Calculated properties

bromellite (BeO), Zr replacing Be by HSE -> Zr–O nearest-neighbour bond length for charge -1 2.03 Å, distance of the Zr atom from the lattice site, charge -1 0.51 Å, Zr–O nearest-neighbour bond length for charge -2 2.05 Å, distance of the Zr atom from the lattice site, charge -2 0.54 Å, Zr–O nearest-neighbour bond length for charge -4 2.02 Å, distance of the Zr atom from the lattice site, charge -4 0.38 Å